one-shot HSE06 on r2SCAN+rVV10 orbitals and geometries gives a substrate-free ZrO2 film 6 cation layers thick, cut parallel to the (001) plane of the non-polar Pbcn crystal (indexed on a 5.0 × 5.6 × 5.2 Å cell, with 1 H2O taken up on each face per 28 Å² cell) (remark: not checked against measurements; the Pbcn crystal isn't quite a minimum; it may have no barrier to the lower form; sensitive to the arrangement of H; only metastable; the k-mesh can miss a band edge) an average electron affinity (EA) of the top and bottom surfaces of 1.45 eV. r2SCAN+rVV10 predicts that an unsupported (111) thin film of fluorite-structured CeO2 (Fm-3m) with 5 cation layers (with 3 HCl taken up on each face per 51 Å² cell) (remark: not checked against measurements; sensitive to the arrangement of H; the k-mesh can miss a band edge) has an EA (bulk band edge, mean of both faces) of 6.24 eV. one-shot HSE06 on r2SCAN+rVV10 orbitals and geometries predicts that a free-standing (101) film of 8 cation layers cut from polar orthorhombic (Pca21) Hf0.5Zr0.5O2 (polar axis c, Hf and Zr in alternate planes, with 1 × (O replaced by N on the positive face and H⁺ added on the negative face) per 37 Å² cell) (remark: not checked against measurements; sensitive to the arrangement of H; the k-mesh can miss a band edge) has a bulk-based EA of the positively polarized surface of 1.81 eV. HSE06 on r2SCAN+rVV10 geometries predicts that a substrate-free HfO2 film 8 cation layers thick, cut parallel to the (011) plane of the monoclinic P21/c crystal (with 1 × (3 O replaced by 2 N) on each face per 37 Å² cell) (remark: not checked against measurements; the k-mesh can miss a band edge) has an EA (bulk band edge, mean of both faces) of 0.27 eV. one-shot HSE06 on r2SCAN+rVV10 orbitals and geometries gives a freestanding TiO2 thin film with (100) surfaces and 6 cation layers derived from the orthorhombic α-PbO2-type structure (Pbcn) (indexed on a 4.5 × 5.5 × 4.9 Å cell, with 3 H2O taken up on each face per 27 Å² cell) (remark: not checked against measurements; some molecules are loosely bound and turn easily; sensitive to the arrangement of H; one-shot gaps come out too wide in this compound; the k-mesh can miss a band edge) an average electron affinity (EA) of the top and bottom surfaces of 3.29 eV and a computed bandgap energy (counting any surface states) of 4.79 eV.